First-principles data

- OH-terminated amorphous InGaZnO$_{4}$ (6.9 OH nm⁻²), band of the Ga-O stretch of O bonded to two Ga and In (mixed with the In-O stretch of O bonded to two Ga and In; one mode per cell) at the reacting site after the step O-GaMe2* + H2O → O-GaMe(OH)* + CH4 (earlier: GaMe3 binds at O-H and loses Me as CH4), cell covering 1.2 square nanometres: PBEsol (remark: not checked against measurements; one small patch, and a learned potential made the glass; the product may have lower forms) IR band intensity per simulation cell (electric field along the surface normal) 16 km/mol
- hydroxylated α-cristobalite SiO$_{2}$(101) (single silanols, 4.9 OH/nm²), band of the bend of OH bonded to Si (mixed with the Si-O stretch of OH bonded to Si; one mode per cell) at the reacting site before the step O-HfBr3* + H2S → O-HfBr2(SH)* + HBr (earlier: HfBr4 binds at O-H and loses Br as HBr), cell covering 1.6 square nanometres: PBEsol (remark: not checked against measurements) IR band intensity per simulation cell (electric field along the surface normal) 39 km/mol
- hydroxylated (-111) face of monoclinic-phase HfO$_{2}$ with singly coordinated OH at 2.3 nm⁻² and bridging OH at 2.3 nm⁻², band of the Hf-O stretch of O bonded to Hf and Si (mixed with the skeletal bend at Si bonded to two C, N and O; one mode per cell) at the reacting site after the step O-H* + SiMe2(NMe2)2 → O-SiMe2(NMe2)* + HNMe2, cell covering 1.3 square nanometres: PBEsol (remark: not checked against measurements; the product may have lower forms; less sure, as it couples to atoms that were held; rough, from few k-points) sum of the two in-plane components of the infrared intensity per cell 11 km/mol
- adsorbate-free Si(111)-2×2 surface with adatoms, band of the antisymmetric Si-H stretch of SiH2 bonded to C and Si (one mode per cell) at the reacting site after the step SiH3CH3(g) → SiH2CH3* + H* (at an adatom and the nearest rest atom (bare Si and bare Si)), cell covering 1.5 square nanometres: rev-vdW-DF2 (remark: not checked against measurements; the product may have lower forms) IR band intensity per simulation cell (electric field along the surface normal) 0.1 km/mol